DFT results

Q: What does rev-vdW-DF2 give for the Co-In-Sn compound Co3InSn2 (space group P4mm, no. 99)?
A: The average DOS within approximately ±0.2 eV of the Fermi level is 0.917 states/eV per atom, the spin polarization around the Fermi energy is -42.26 % and the largest local spin magnetic moment μ_spin is 1.513 μ_B.

Task: estimate the DFT (PBEsol) result for ordered AuCd0.5Zn0.5 (space group P4/mmm, no. 123) (started as P4/mmm).
Answer: E_form -0.23 eV atom⁻¹

Task: estimate the RPA@r²SCAN result for the chromium cobalt boride CrCo2B4 (space group Immm, no. 71).
Answer: E_form -0.32 eV atom⁻¹

Q: What does HSE06 hybrid DFT give for the yttrium nickel silicide Y2Ni5Si2 (space group P4/mmm, no. 123)?
A: The B0 is 131 GPa.